Computed values

compound  space group  case  functional  remark  classical capture barrier from the configuration-coordinate curves (hole capture at charge -1) [eV]
InGaZnO₄ (IGZO)  P2/m  complex formed by Zn on the Ga site and a substitutional N impurity at the O site (Zn_Ga–N_O), ordered cation arrangement, at the O site with 2 Ga and 2 Zn nearest neighbours, mean distance 1.99 Å, net magnetization 2 μB in charge state 0 and 1 μB in charge state -1, metastable structure in charge state -1  r2SCAN  one charge is never the lowest (negative U); the pair isn't bound at some charges; from an extrapolated curve; such barriers missed their lab check, and real ones can be far lower  0.01